Calculated properties

crystal; symmetry; system; method; result
YCu8In3; R3m; -; DFT-r2SCAN; phonon-limited resistivity at 300 K 15.0 μΩ cm
YAlTiO5; Pbam; CB electrons; HSE06+SOC; "Seebeck coefficient at 600 K (doping 1e+18 per cm³) -645 μV/K; Seebeck coefficient at 600 K (doping 1e+19 per cm³) -447 μV/K; Seebeck coefficient at 600 K (doping 1e+20 per cm³) -254 μV/K; Seebeck coefficient at 600 K (doping 1e+21 per cm³) -92 μV/K"
Y2CF2; P-3m1; -; DFT-r2SCAN; "rms displacement at 298 K (Y, c) 0.066 Å; rms displacement at 298 K (Y, perpendicular to c) 0.066 Å; rms displacement at 298 K (C, c) 0.079 Å; rms displacement at 298 K (C, perpendicular to c) 0.073 Å; rms displacement at 298 K (F, c) 0.086 Å; rms displacement at 298 K (F, perpendicular to c) 0.090 Å"
BaYAgSe2S; Cmcm; CB electrons; r²SCAN+SOC; "Seebeck coefficient at 900 K (doping 1e+18 per cm³) -591 μV/K; Seebeck coefficient at 900 K (doping 1e+19 per cm³) -394 μV/K; Seebeck coefficient at 900 K (doping 1e+20 per cm³) -206 μV/K; Seebeck coefficient at 900 K (doping 1e+21 per cm³) -69 μV/K"